Calculated properties

When magnesium bismuth antimonide (Mg6BiSb) (Amm2) is calculated with r2SCAN+rVV10 (remark: elastically unstable), the density is 4.02 g/cm³.
When silver zinc scandium fluoride (Ag2ZnScF7) (Imm2) is calculated with r2SCAN meta-GGA, the density is 4.96 g/cm³.